According to r2SCAN, Y₃ZrCr₆Mn₂Al₆C₆ in Cm, #8 has a crystal density of 5.17 g/cm^3, a decomposition energy ΔE_d (compound minus competing phases) of 19 meV atom⁻¹, a cohesive energy E_c of 5.07 eV/atom and a N(E_F) of 0.38 per eV per atom.

At the r2SCAN level, BeV3N4 in P63mc shows a crystal density of 5.47 g/cm^3, a decomposition energy ΔE_d (compound minus competing phases) of 57 meV atom⁻¹, a cohesive energy E_c of 5.83 eV/atom and a N(E_F) of 0.26 per eV per atom.

At the r²SCAN+DMFT at 600 K with a fixed double counting level, V₃PdSb₄ in Cmcm, #63 (double counting: fixed, bands: r2scan, kelvin: 600) shows a magnetic-ion contribution to the states at the poorer edge of the DMFT gap (0 if there is no gap or a wide band sets it) of 0.00 %.

At the G0W0 with the Bethe-Salpeter equation (from r²SCAN) level, Zn2SiO4 in R-3 shows a calculated E_g^opt (G0W0+BSE) of 5.30 eV, a G0W0-BSE energy of the first direct exciton of 5.30 eV and a calculated exciton binding energy included in the optical gap of 0.59 eV. In experiments on Zn2SiO4 (R-3), the band gap is 5.4 eV (willemite).

According to the RPA on the volume (on r²SCAN's orbitals), Li5AsO in Pna21 has a V_RPA of 12.76 Å³/atom.

At the r2SCAN level, LiCaGe3 in P-3m1 shows a magnetization M of 0.00 μ_B/atom.

At the r²SCAN+U level, V₃SiO₆ in I4₁/amd, #141 shows an E_form of -2.53 eV/atom.

At the r²SCAN+U level, NiVO(AsO₄) in C2/c, #15 (remark: the magnetic order is undecided) shows a maximum on-site magnetic moment of 1.71 Bohr magnetons, a net magnetization of 0.50 T and a FM stabilisation energy against the most favourable competing order of 0.0 meV per magnetic atom.

According to r2SCAN, TiMoSi₂ in Pnma, #62 (spin-unpolarized) has a crystal density of 5.80 g/cm^3, a cohesive energy E_c of 5.38 eV/atom and a N(E_F) of 0.433 per eV per atom.

According to r²SCAN+rVV10, Th2PaAuAs2 in P-3m1 (no spin) has a crystal density of 10.96 g/cm^3, a cohesive energy E_c of 5.98 eV/atom and a N(E_F) of 0.856 per eV per atom.

At the r²SCAN+rVV10 level, PtVSbS₆ in P1̄, #2 shows a calculated energy gap of 0.64 eV.

According to r2SCAN, Cu3Si3B2 in P1 has a crystal density of 4.59 g/cm^3, a decomposition energy ΔE_d (compound minus competing phases) of 118 meV atom⁻¹, a cohesive energy E_c of 4.69 eV/atom and a N(E_F) of 0.16 per eV per atom.

At the r2SCAN level, Ba₂In₂SnN₄ in P4/mmm, #123 (remark: the magnetic order is undecided) shows a maximum on-site magnetic moment of 0.07 Bohr magnetons, a net magnetization of 0.06 T, an unsigned degree of spin polarisation at E_F of 21 % and a FM stabilisation energy against the most favourable competing order of 4 meV per magnetic atom.

According to r2SCAN, SrMo₂SnAs₆ in P1̄, #2 (spin-unpolarized) has a crystal density of 6.50 g/cm^3, a cohesive energy E_c of 3.74 eV/atom and a N(E_F) of 0.249 per eV per atom.

According to r2SCAN, KLaSi in P4/nmm, #129 has a crystal density of 2.56 g/cm^3, a decomposition energy ΔE_d (compound minus competing phases) of 281 meV atom⁻¹ and a cohesive energy E_c of 3.41 eV/atom.

At the r²SCAN+rVV10 level, Sc₂Sn₃N₄ in P3̄m1, #164 shows an E_form of -0.75 eV/atom.